DFT results

formula & symmetry & system & method & remark & result \\
\hline
Sr$_3$MnTiO$_7$ & I4mm, no. 107 & - & r2SCAN+U & - & volume 12.5 Å³/atom \\
GaPO4 & C2221 & - & r2SCAN & without LO-TO splitting & top optical phonon 1181 cm-1 \\
MgZnS$_2$ & Pmc2$_1$, no. 26 & free carriers (electrons) & r2SCAN + spin-orbit coupling & - & Seebeck coefficient at 300 K (doping 1e+18 per cm³) -314 μV/K; Seebeck coefficient at 300 K (doping 1e+19 per cm³) -137 μV/K; Seebeck coefficient at 300 K (doping 1e+20 per cm³) -36 μV/K \\
CuGaSeS & Cc & - & r2SCAN & - & largest Pockels coefficient 4.10 pm/V; largest n3r 101 pm/V; largest n3r over the permittivity along the field 9.28 pm/V \\